BiNbTe₃Se [Pmn2₁, orthorhombic]
functional: PBE+D3(BJ)
remark: doubtful: the cell and its end members may not have kept one structure
excess enthalpy over a mechanical mixture of Pmn21 BiNbTe₄ and Pmn21 BiNbSe₄: 12.01 meV per atom